## Mo3NbSc2 (space group R-3m)
PBEsol results
calculated electronic band gap: 0.00 eV

## LaNaK2F6 (space group P4/mcc)
SCAN results
remark: doubtful: it includes the strain energy of another functional's geometry
total-energy difference E − E(ordered I4/m): 57.54 meV per atom

## CsDySe2 (space group R-3m), with the lattice vectors of DyTlSe2
HSE06 results
remark: doubtful: the run may have ended in a false, metastable or unconverged electronic or spin state
calculated electronic band gap: 0.00 eV

## layered perovskite Sr2MoO4 (space group I4/mmm), +3.6% shear strain between [110] and [001]
v2-sregTM results
electronic DOS in a window of about ±0.2 eV centered on the Fermi energy: 0.361 states/eV per atom